{"compound": "Te2Se", "space_group": "R3m", "system": "at 1 GPa", "method": "r²SCAN+D3(BJ)", "cell volume per atom [Å3/atom]": 29.8}